Calculated properties

1. Rh adatom (single) on Rh(111), top layer Rh_3Ge in composition: RPBE (remark: the same calculation in r2SCAN+rVV10 missed its lab check on metal adatoms; the added element's arrangement is assumed) ΔE<sub>ads</sub> from the free atom (negative = exothermic) -3.856 eV
2. single Mo adatom on Ru(0001) with 0.25 ML Bi substituted into the top layer: r2SCAN+rVV10 (remark: this method missed its lab check on metal adatoms; the adatom is metastable, as it's lower once it enters or rearranges the surface; the program warned about an electronic state; the slab's magnetism may be an artefact; the clean slab's structure differs between functionals; the added element's arrangement is assumed) ΔE<sub>ads</sub> from the free atom (negative = exothermic) -4.363 eV
3. Ag/GaN(10-10) (single adatom, bare surface): GGA-PBEsol (remark: the same calculation in r2SCAN+rVV10 missed its lab check on metal adatoms) ΔE<sub>ads</sub> from the free atom (negative = exothermic) -1.547 eV
4. a single Co adatom on bare RuAl(110): RPBE (remark: the same calculation in r2SCAN+rVV10 missed its lab check on metal adatoms) ΔE<sub>ads</sub> from the free atom (negative = exothermic) -3.444 eV
5. a single Cu adatom on Mo(110) with Mn in a quarter of its top layer: RPBE (remark: the same calculation in r2SCAN+rVV10 missed its lab check on metal adatoms; the added element's arrangement is assumed) ΔE<sub>ads</sub> from the free atom (negative = exothermic) -2.922 eV
6. single Ir adatom on fcc Co(100): RPBE (remark: the same calculation in r2SCAN+rVV10 missed its lab check on metal adatoms) ΔE<sub>ads</sub> from the free atom (negative = exothermic) -5.591 eV
7. single Mo adatom on Cu(111) with 0.25 ML Zr substituted into the top layer: r2SCAN+rVV10 (remark: this method missed its lab check on metal adatoms; the added element's arrangement is assumed) ΔE<sub>ads</sub> from the free atom (negative = exothermic) -2.904 eV
8. O/Ta(110) (single adatom): GGA-PBEsol (remark: not checked against measurements) ΔE<sub>ads</sub> from the free atom (negative = exothermic) -8.520 eV
9. graphene-supported single S adatom: rev-vdW-DF2 (remark: not checked against measurements) ΔE<sub>ads</sub> from the free atom (negative = exothermic) -0.770 eV
10. single H adatom on 1L-WSe<sub>2</sub>: r2SCAN+rVV10 (remark: not checked against measurements) ΔE<sub>ads</sub> from the free atom (negative = exothermic) -0.928 eV
11. single Mg atom adsorbed on Mg(0001): r2SCAN+rVV10 (remark: this method missed its lab check on metal adatoms) ΔE<sub>ads</sub> from the free atom (negative = exothermic) -0.839 eV
12. single W atom adsorbed on W(211): GGA-PBEsol (remark: the same calculation in r2SCAN+rVV10 missed its lab check on metal adatoms) ΔE<sub>ads</sub> from the free atom (negative = exothermic) -8.157 eV
13. Cl/AlN(10-10) (single adatom, bare surface): rev-vdW-DF2 (remark: not checked against measurements) ΔE<sub>ads</sub> from the free atom (negative = exothermic) -3.012 eV
14. Zn/TiN(100) (single adatom, bare surface): RPBE (remark: the same calculation in r2SCAN+rVV10 missed its lab check on metal adatoms; the program warned about an electronic state) ΔE<sub>ads</sub> from the free atom (negative = exothermic) -0.026 eV
15. Mo/Pd(111) (single adatom): GGA-PBEsol (remark: the same calculation in r2SCAN+rVV10 missed its lab check on metal adatoms; functionals disagree on its spin) ΔE<sub>ads</sub> from the free atom (negative = exothermic) -4.704 eV
16. Rh/Cl/Si(100)-(2×1) (single Rh adatom, one Cl per dimer atom): GGA-PBEsol (remark: the same calculation in r2SCAN+rVV10 missed its lab check on metal adatoms; the adatom is metastable, as it's lower once it enters or rearranges the surface; it lies within the top layers, so is no ordinary adatom) ΔE<sub>ads</sub> from the free atom (negative = exothermic) -5.398 eV